With rev-vdW-DF2, we obtain for the band of the bend of OH bonded to Hf (the higher in wavenumber of 2 such; one mode per cell) at the reacting site after the step Hf-O-H* + SiMe3(NMe2) → Hf-O-SiMe3* + HNMe2 (earlier: HfCl4 binds at O-H and loses Cl as HCl, then H2O replaces the grafted group's Cl with OH, releasing HCl (three times)) on α-cristobalite SiO2(101) with 4.9 single silanols per nm² (1.6 nm² cell) (remark: not checked against measurements; another conformer than in r2SCAN+rVV10; the product may have lower forms; less sure, as it couples to atoms that were held) an IIR per cell (E ⊥ surface) of 6.5 km/mol.